RhSi (space group Pnma), I migration by the interstitial mechanism, at rest I takes a site of Si and pushes that atom out | RPBE on rescaled r²SCAN geometries (remark: not checked against measurements; the lowest interstitial has a host atom off its site, which may take a high barrier to reach; the small cell strains the interstitial, raising its energy; the small cell strains the saddle, raising its energy; a lower path may have been missed) | activation energy for migration along [010] neglecting zero-point energy 2.54 eV | diffusion barrier along [010] with r2SCAN zero-point correction 2.52 eV